With r2SCAN+rVV10 and r2SCAN, we obtain for KSnAs (P63mc) a strongest Raman line of 188 cm-1, a strongest Raman line percent of area of 36, a strongest Raman line efficiency of 1200 ×10⁻⁹ per cm per sr, a total Raman efficiency of 3400 ×10⁻⁹ per cm per sr and a mean electronic permittivity of 8.75.
With r2SCAN+U, we obtain for cobalt metasilicate orthopyroxene a mean phonon frequency (Co) of 204 cm-1, a mean phonon frequency (Si) of 583 cm-1 and a mean phonon frequency (O) of 512 cm-1.
With r2SCAN with spin–orbit coupling, we obtain for p-type carriers in triclinic copper indium aluminum selenide (Cu4In3AlSe8) (P1) (remark: The undoped crystal's own electrons and holes change the coefficient by 10 μV/K or more up to 10¹⁹ per cm³ at 600 K and up to 10²⁰ at 900 K, and the second set's often at heavier doping and lower temperature too. Those values, of which some even have their sign reversed, hang on the gap, and on giving electrons and holes the same relaxation time. r2SCAN usually makes a gap too narrow. HSE06 gives these bands a gap of 1.01 eV) a Seebeck coefficient at 300 K (doping 1e+18 per cm³) of 537 μV/K, a Seebeck coefficient at 300 K (doping 1e+19 per cm³) of 347 μV/K, a Seebeck coefficient at 300 K (doping 1e+20 per cm³) of 182 μV/K and a Seebeck coefficient at 300 K (doping 1e+21 per cm³) of 69 μV/K.
With r²SCAN, we obtain for monoclinic calcium lanthanum tantalum oxide (Ca2LaTaO6) (Pc) a vibrational free energy (50 K) of 58 meV/atom, a vibrational free energy (100 K) of 56 meV/atom, a vibrational free energy (200 K) of 45 meV/atom, a vibrational free energy (298 K) of 26 meV/atom, a vibrational free energy (600 K) of -69 meV/atom and a vibrational free energy (1000 K) of -253 meV/atom.